At the r²SCAN+rVV10 level, a surface Ru atom (bonded to O and 9 Ru, and to B of the adsorbate; 1.1 Å below the adsorbate-free surface's top heavy atom) beside intact adsorbed BCl3 on Ru(0001)-p(2×2)-O (θ = 1/4, hcp sites) (coverage 0.99 per nm²) (remark: at best metastable, as a reacted form is lower) shows a Ru–O bond length of 2.05 Å, a minimum bond distance r_min(Ru–Ru) of 2.60 Å, a length of the longest ruthenium–ruthenium bond of 2.85 Å and a Ru–B bond length to the adsorbate of 2.17 Å.